DFT results

With PBE0-D3(BJ), we obtain for the gas-phase reaction Al(CH3CH(CH2)CH3)2(CH3) → Al(CH3CH(CH2)CH3)(CH3CHCH2)(CH3) + CH3 (remark: not checked against measurements) a reaction enthalpy at 298 K of 304.2 kJ/mol and a reaction entropy at 298 K and 1 bar of 167 J/(mol K).
With r2SCAN, we obtain for rs-AlN doped with 2.08 cation% Be and 2.08 anion% O (relaxed lattice parameters and positions (zero stress), one Al₄₇BeN₄₇O SQS, no configurational averaging) (remark: the same calculation in r2SCAN+rVV10 missed its lab check) an energy relative to the wurtzite phase of 346.9 meV per formula unit.
With rev-vdW-DF2//r2SCAN+rVV10, we obtain for the reaction HF(g) → HF(surface, split or whole) on HF/m-ZrO₂(1̄11) at a coverage of 0.8 HF per nm², starting from the clean surface (periodic surface cell, 1.33 nm² in area) (remark: not checked against measurements) a mean reaction energy (from zero up to this coverage) of -1.90 eV.
With r2SCAN-D4//ωB97X-D3(BJ), we obtain for the gas-phase dissociation SiMe3(iPr) → SiMe2(iPr) + CH3 (remark: not checked against measurements) a bond dissociation energy at 0 K of 3.62 eV.
With ωB97X-D3(BJ), we obtain for gaseous Co(CO)⁺ (triplet, cation of: carbonylcobalt) a zero-point energy of 0.204 eV.
Calculations on dissociative electron attachment to gas-phase RhOCl₂ yielding Cl⁻ and RhOCl with ωB97M-V//ωB97X-D3(BJ) (remark: not checked against measurements) yield a thermochemical threshold energy at 0 K of -0.94 eV.
With HSE06, we obtain for N on O's site in amorphous In-Ga-Zn oxide (In:Ga:Zn = 1:1:2) (at an O site originally bonded to Ga at 1.86 Å, Ga at 1.88 Å, Zn at 1.99 Å) (remark: a learned potential made the glass; not checked against measurements, and a related check on crystals missed; one site in one model) a reaction energy of filling the O vacancy (negative if favourable) (from ½N2, charge 0 when empty and -1 when filled, Fermi level at the conduction band minimum) of 0.00 eV and a reaction energy of filling the O vacancy (negative if favourable) (from ½N2, charge +2 when empty and -1 when filled, Fermi level at the conduction band minimum) of -0.68 eV.
With r2SCAN, we obtain for the Ru-F pair (Ru on Cu's site and F on Cu's site) in Cu (space group Fm-3m) (108-site supercell, 2.26 Å apart, on lattice sites 2.53 Å apart, sharing 2 host neighbours) a shortest F-Cu distance of 2.27 Å and a displacement of F off the lattice site of 0.36 Å.
With ωB97M-V//ωB97X-D3(BJ), we obtain for the product-side complex on the gas-phase pathway from Si(OCH₃)₃(CH₂CH₂CH₃) + HOSiH₂OSiH₂OH to Si(OCH₃)₂(CH₂CH₂CH₃)(OSiH₂OSiH₂OH) + CH₃OH (singlet; second reactant: a molecular model of a pair of neighbouring silanols; surface modeled: silica) (remark: not checked against measurements) an enthalpy at 298 K relative to the separated reactants of -77.4 kJ/mol.
Calculations on the complex formed by hydrogen at an interstitial site and a silicon vacancy in 4H-carborundum (4H polytype, charge 0, spin 3/2, on the hexagonal site of Si, about C3v symmetry, nucleus: H with 1 C at 1.11 Å, part of the defect, 2.54 Å from the atom with the most spin) with r2SCAN on HSE06 geometries (remark: a state with opposed spins is lower; not HSE06's ground state) yield an isotropic ¹H hyperfine coupling a of 4.62 MHz, an axial ¹H hyperfine coupling b (A∥ = a + 2b) of 2.85 MHz and a net spin on the atom (in its Voronoi cell) of 0.089 electrons.
Calculations on a neutral Mg atom interacting with a neutral Os atom in vacuum (lowest-lying state found, measured from the free-atom dissociation limit) with scalar-relativistic Hartree-Fock (remark: not checked against measurements; lacks spin-orbit coupling, which matters here) yield an interaction energy (1.5 Å apart) of 15.31 eV, an interaction energy (1.6 Å apart) of 10.57 eV, an interaction energy (1.8 Å apart) of 5.045 eV, an interaction energy (2 Å apart) of 2.256 eV, an interaction energy (2.2 Å apart) of 0.891 eV and an interaction energy (2.4 Å apart) of 0.316 eV.
With rev-vdW-DF2, we obtain for dissociation of adsorbed cyclo[C(CHC)CCCHCHCH] into cyclo[C(CC)CCCHCHCH]* and H* on Mo(321) (remark: this method missed its lab check) an activation barrier from the adsorbed reactant of 1.03 eV.
Calculations on AlMe2Cl adsorbed on amorphous Al2O3 with 7.2 OH per nm² (molecular adsorption, coverage 0.90 nm⁻²) with rev-vdW-DF2//r2SCAN+rVV10 (remark: not checked against measurements; one small patch, and a learned potential made the glass; the surface is metastable, as it has a lower form; a bond of the surface opens) yield an adsorption energy (against half a free [AlMe2Cl]2 molecule) of -1.30 eV.
With transition-state theory on HSE06//r2SCAN+rVV10 with r2SCAN+rVV10's prefactor, we obtain for a single Pt adatom on Si(111), with one H on each top Si atom (remark: the same calculation in r2SCAN+rVV10 missed its lab check on barriers; it lies within the top layers, so is no ordinary adatom) a rate per path of hopping in the easiest direction (25 °C) of 0.077 s⁻¹, a rate per path of hopping in the easiest direction (100 °C) of 37 s⁻¹, a rate per path of hopping in the easiest direction (250 °C) of 41000 s⁻¹ and a rate per path of hopping in the easiest direction (400 °C) of 2e+06 s⁻¹.
With r2SCAN-D4//ωB97X-D3(BJ), we obtain for the gas-phase reaction CH3CH2SH + Si(O)(OSiH3)3 → CH2CH2SH + Si(OH)(OSiH3)3 (second reactant: a molecular model of a non-bridging oxygen, which is an Si-O radical; surface modeled: silica) (remark: not checked against measurements) a reaction enthalpy at 298 K of -91.9 kJ/mol.
Calculations on the gas-phase dissociation FeI2(CO)3⁺ (rearranged) → FeI2(CO)2 + CO⁺ with ωB97M-V//ωB97X-D3(BJ) (remark: not checked against measurements; a ground state's spin is unsure; spin-contaminated; lacks the spin-orbit correction) yield a dissociation energy at 0 K of 5.72 eV.